When the band of the twist of NH2 bonded to Hf and Si (mixed with the rock of NH2 bonded to Hf and Si; the lower in wavenumber of 2 such; 2 modes per cell) at the reacting site after the step N-HfCl3* + N2H4 → N-HfCl2(NHNH2)* + HCl (earlier: HfCl4 binds at N-H and loses Cl as HCl) on β-Si3N4(0001) with 6.0 NH2 and 6.0 NH per nm² (1.5 nm² cell) is calculated with rev-vdW-DF2 (remark: not checked against measurements; the product may have lower forms), the infrared intensity (per cell, field normal to the surface) is 7.5 km/mol.
We ran PBEsol on the band of the O-H stretch of weakly hydrogen-bonded OH bonded to Si (one mode per cell) at the reacting site after the step O-HfCl3* + H2Se → O-HfCl2(SeH)* + HCl (earlier: HfCl4 binds at O-H and loses Cl as HCl) on α-cristobalite SiO2(101) surface with 4.9 single silanol groups per nm² (supercell cross-section 1.6 nm²) (remark: not checked against measurements; the product may have lower forms; rough, from few k-points) and found that its infrared intensity (per cell, summed over both in-plane directions) is 1500 km/mol.